Computed values

At the r2SCAN+rVV10 level, fluorite-type BaCl2 shows a mass density of 3.57 g/cm3 and an atomization energy per atom of 4.63 eV atom⁻¹. In experiments on BaCl2 (Pnma), the density is 3.9 g/cm³ (298 K) and the cohesive energy is 1282 kJ/mol (298.15 K, enthalpy of atomisation at 298 K). According to r2SCAN, cubic Zr3Zn in Pm-3m has a mass density of 6.88 g/cm3, a formation energy ΔEcp relative to the most competing phases of 36 meV per atom and a N(EF) of 0.75 per eV per atom. At the r2SCAN+rVV10 level, BaAsO2I in Ama2 shows a mass density of 5.33 g/cm3, a formation energy ΔEcp relative to the most competing phases of 29 meV per atom and an atomization energy per atom of 4.50 eV atom⁻¹. According to r2SCAN, rhombohedral KAlMo2O8 in R-3 has a mass density of 3.54 g/cm3, a formation energy ΔEcp relative to the most competing phases of 34 meV per atom and an atomization energy per atom of 5.61 eV atom⁻¹. As measured, KAlMo2O8 (P-3m1) has a density of 3.4 g/cm³ (X-ray density). According to r2SCAN+rVV10, monoclinic SbPSe3 in Cc has a mass density of 4.80 g/cm3, a formation energy ΔEcp relative to the most competing phases of 89 meV per atom and an atomization energy per atom of 3.00 eV atom⁻¹. According to HSE06, tetragonal Ti2CuAl in P4/mmm has a mass density of 5.06 g/cm3. At the r2SCAN level, hexagonal Zr2AsN in P63/mmc shows a mass density of 7.11 g/cm3, a formation energy ΔEcp relative to the most competing phases of 98 meV per atom, an atomization energy per atom of 6.30 eV atom⁻¹ and a N(EF) of 0.17 per eV per atom. According to rev-vdW-DF2, TlCdF3 fluoroperovskite in Pm-3m has a mass density of 7.11 g/cm3 and a formation energy ΔEcp relative to the most competing phases of 10 meV per atom. When it is measured, the density is 7.309 g/cm³ (perovskite (cubic), 298 K, X-ray). According to r2SCAN, orthorhombic Ba2Cd3Sb4 in C222 has a mass density of 6.24 g/cm3, a formation energy ΔEcp relative to the most competing phases of 115 meV per atom, an atomization energy per atom of 2.56 eV atom⁻¹ and a N(EF) of 0.49 per eV per atom. According to PBEsol, rhombohedral Sr2N in R-3m has a mass density of 3.62 g/cm3 and a N(EF) of 0.33 per eV per atom. Experimentally, it has a density of 3.547 g/cm³ (X-ray). At the vdW-DF-cx level, hexagonal YCl3 in P63/mcm shows a mass density of 2.53 g/cm3. As measured, YCl3 (C2/m) has a density of 2.67 g/cm³. At the r2SCAN level, BeH in C2/m shows a mass density of 1.09 g/cm3, an atomization energy per atom of 2.94 eV atom⁻¹ and a N(EF) of 0.074 per eV per atom.